monoclinic C9H12N2O2S (space group P2_1, no. 4) / HSE06 hybrid DFT / calculated E_g (direct) 5.36 eV / calculated E_gap with SO coupling 5.19 eV
Cs2KNaS2 (space group Ibam) / HSE06 hybrid DFT / calculated E_g (direct) 3.55 eV / calculated E_gap with SO coupling 3.50 eV
monoclinic BaAg2PdF6 (space group C2/m, no. 12) / HSE06 hybrid DFT / calculated E_g (direct) 3.58 eV / calculated E_gap with SO coupling 3.26 eV
tetragonal RbNaCdTe2 (space group I-4m2, no. 119) / r2SCAN+rVV10 / calculated E_g (direct) 1.53 eV / calculated E_gap with SO coupling 1.36 eV
cubic Zn3NF3 (space group Pm-3m, no. 221) / HSE06 hybrid DFT / calculated E_g (direct) 4.49 eV / calculated E_gap with SO coupling 2.92 eV
orthorhombic CaGdCuSeS2 (space group Cmcm, no. 63) / HSE06 hybrid DFT / calculated E_g (direct) 2.12 eV
CuGaCrO4 (space group P4122) / HSE06 hybrid DFT / calculated E_g (direct) 2.36 eV
tetragonal K2PdBr5 (space group I4mm, no. 107) / HSE06 hybrid DFT / calculated E_g (direct) 1.28 eV